When Rh(acac)(CO) adsorbed on Al/Rh-terminated RhAl(110) (acac: acetylacetonate) is calculated with rev-vdW-DF2, the smallest bond length between Rh of the adsorbate and Al of the surface is 2.38 Å, the shortest rhodium-rhodium bond from adsorbate to surface is 2.75 Å, the smallest bond length between C of the adsorbate and Rh of the surface is 2.00 Å, the smallest bond length between O of the adsorbate and Al of the surface is 1.89 Å, the longest C-C bond length in the adsorbate is 1.50 Å and the Rh–O bond distance in the adsorbate is 2.08 Å.